The Va_{Zn}-Va_{S} associate in zinc-blende ZnS in F4̄3m (charge 0, atom: S with 3 Zn at 2.25 to 2.27 Å, 2.2 Å from the defect) was studied in PBEsol ΔSCF on r²SCAN geometries (remark: such values missed their lab check, which had only other elements), where its change in sulfur 2p binding energy from its perfect-crystal value equals -0.85 eV.
B on Si's site next to N on O's site in HfSiO4 in I41/amd (charge +3, spin 1/2, about C1 symmetry, nucleus: Si with 4 O at 1.62 to 1.64 Å, 3.06 Å from the atom with the most spin) was studied in DD-PBE0 on HSE06 geometries, where its N↑ − N↓ in the atom's Voronoi cell equals 0.001 electrons.
Pd at the Σ7 symmetric tilt GB with (321) boundary plane and [1̄11] rotation axis in fcc Cu (solute concentration at the boundary of 1 atom/0.96 nm²) was studied in RPBE (remark: only its sign in r2SCAN was checked against measurements), where its effect of solute on work of separation, per solute atom, Rice-Wang (positive = cohesion-enhancing, negative = embrittling), ground-state solute site on either fracture surface equals 0.14 eV.
a freestanding ZrO₂ membrane with (010) faces and 6 cation layers, derived from the polar oIII polymorph (Pca2_1) (polar axis along c, under -3% biaxial strain, clean surfaces) was studied in HSE06 on r²SCAN+rVV10 geometries (remark: not checked against measurements; it may have no barrier to the lower form; only metastable), where its γ_surf (mean of both faces, relative to the equally strained crystal) equals 1.74 J m⁻², its relative energy (unstrained monoclinic P21/c bulk taken as zero) equals 593.2 meV per cation and its absolute vacuum-level difference between the two surfaces equals 0.05 eV.
the aqueous oxidation of the Ge-Si bond of GeH2F-SiH3 (a cluster model of SiGe) by HO2⁻ (3 further explicit waters, etchant at 1 mol/L, multistep oxidation) was studied in PBE0-D3(BJ)/SMD//B3LYP-D4 (remark: this method missed its lab check), where its Gibbs free energy of the first intermediate (adduct) relative to the separated reactants at 25 °C equals 19.1 kJ/mol, its Gibbs energy of intermediate II relative to the separated reactants, prior to bond cleavage, 25 °C equals -1.6 kJ/mol, its Gibbs free energy of INT3 relative to separated reactants (bond broken, nothing in its place, 25 °C) equals 5.4 kJ/mol, its Gibbs energy of the fourth transition state relative to the separated reactants (Ge-O forms and O-O breaks, 25 °C) equals 33.9 kJ/mol and its relative free energy of the product complex (PC) at 25 °C, with the sum of the isolated reactants set to zero equals -446.1 kJ/mol.
Within HSE06 hybrid DFT, N_O with added H near the a-Al₂O₃/a-InGaZn₄O₇ interface (at a depth of 2.2 Å in amorphous InGaZn₄O₇ from interface 1) (remark: one site in one model; a metastable level; the passivant doesn't stay bonded at the defect; its depth differs with its charge; this method missed its lab check) is found to have a defect level (+1/0) above EV of a-InGaZn₄O₇ of 1.24 eV.
Within r²SCAN on HSE06 geometries, the Va_{N}-Ga_{Al} associate in AlN (charge +2, spin 1/2, about Cs symmetry, nucleus: Al with 4 N at 1.87 to 1.92 Å, 6.35 Å from the atom with the most spin, mean of 2 alike) (remark: the sign means little, as η is near 1) is found to have an e²qQ/h of ²⁷Al of 3.20 MHz.
Within transition-state theory with Eckart tunneling on PW6B95-D3(BJ)//ωB97X-D3(BJ), the gas-phase reaction between Ti(CH₃)Cl₃ and SiH₃ yielding Ti(CH₃)Cl₂ and SiH₃Cl by abstraction (remark: not checked against measurements; overstated, as the saddle lies below the reactants) is found to have a common logarithm of the high-pressure limiting rate coefficient in cm³ molecule⁻¹ s⁻¹ at 100 °C of -12.0, a common logarithm of the high-pressure limiting rate coefficient in cm³ molecule⁻¹ s⁻¹ at 200 °C of -12.4, a common logarithm of the high-pressure limiting rate coefficient in cm³ molecule⁻¹ s⁻¹ at 300 °C of -12.6 and a common logarithm of the high-pressure limiting rate coefficient in cm³ molecule⁻¹ s⁻¹ at 400 °C of -12.7.
Within LAK on r²SCAN geometries, an O atom (bonded to 1 In and 3 Zn; 4.00 Å from the defect) at interstitial H (charge +1; as a hydroxyl; nearest metals Zn at 2.4 Å, Zn at 2.5 Å, In at 2.7 Å, In at 2.7 Å and Zn at 3.0 Å) in amorphous ternary oxide containing indium and zinc in a mole ratio of 1 to 2 (remark: such values missed their lab check; a learned potential made the glass) is found to have a ¹⁷O quadrupolar coupling constant C_Q of -1.37 MHz.
interstitial Ru in amorphous TeO₂ (q = +3, midgap Fermi level, mean over the most stable site in each supercell) was studied in r²SCAN+rVV10 on r²SCAN geometries (remark: not checked against measurements; a learned potential made the glass), where its solution energy with bulk ruthenium as the reference state equals 1.48 eV and its dissolution energy with respect to a free Ru atom equals -5.19 eV.
ZnO (space group P63mc) doped with 2.6×10²¹ cm⁻³ Ta (6.25% of the Zn sublattice) (dopants neutral and periodically arranged, cell fixed at undoped r2SCAN, Wyckoff site symmetry 1, no SOC) was studied in TASK on r²SCAN geometries (remark: not checked against measurements; the host is distorted throughout the cell; another form is close in energy, and other methods may prefer it; its carriers are neither clearly free nor bound), where its valence band edge shift due to doping (lowest split component) equals -0.595 eV, its spectral weight (SW) of the lowest of the levels split from the top of the valence band equals 7 %, its energy of the second-lowest VBM-derived level in the doped crystal relative to the undoped VBM equals -0.031 eV and its spectral weight of the second-lowest VBM-derived level equals 52 %.
an isolated slab with 6 metal-atom layers built from bulk P42/nmc ZrO₂ in the (101) orientation (indexed on a 3.6 × 3.6 × 5.2 Å cell, with 2 H2O taken up on each face, doped with 1 Si for Zr per 45 Å² cell, dopants in the outermost cation layer) was studied in one-shot HSE06 on r²SCAN+rVV10 orbitals and geometries (remark: not checked against measurements; sensitive to the arrangement of H; the k-mesh can miss a band edge), where its ionization energy (IE) on the side nearer the dopant atoms equals 7.40 eV, its ionisation potential of the surface furthest from the dopants equals 7.31 eV, its electron affinity (EA) at the face closest to the dopants equals 1.87 eV, its electron affinity of the far surface equals 1.78 eV and its computed electronic band gap (counting any surface states) equals 5.53 eV.